First-principles data

compound  symmetry  system  method  remark  net moment [μB per atom]
CoF6Pt  R-3  -  PBEsol+SOC  -  0.37
Co5Ni  P4/mmm  -  HSE06  -  1.70
FeMn3Ni2  P4/mmm  -  r2SCAN  -  2.16
CoIn2Sc3  P4/mmm  -2.4% biaxial strain in the (110) plane  BEEF-vdW  -  0.08
AlFe3Ga2  P4/mmm  -  PBEsol+SOC  -  0.34
Au3Cr  Pm-3m  -  SCAN  -  1.16
Co3Nb2Ni3  C222  -  PBEsol  -  0.24
MgMnNi4Au2N2  I4/mmm  -3% biaxial strain in the (100) plane, other dimensions held  LDA  not the ground state  0.35
Ni4SnSiO8  F-43m  -  vdW-DF  -  0.57
CrGaV2O8  C2/m  -  rVV10  -  0.25
AgFeO2  I-42d  -  LDA  -  0.00
FePb2  I4/mcm  -  PBEsol+SOC  -  0.79
AgFeNi  I4mm  on the lattice of FeRhNi  LDA  -  1.03
NiPd4  I4/mmm  -1% uniaxial strain along [110]  HSE06  -  0.50
Li3ErBi2  P-3m1  -  HSE06  -  0.50
Ga3GdO6  R3  +2.4% uniaxial strain along [0001], other dimensions held  HSE06  -  0.70